When a Σ5(210) grain boundary in copper with sulfur segregated to interstitial site 3 is calculated with r2SCAN (on a learned potential's structure), the resistance-area product is 0.8479 fΩ m².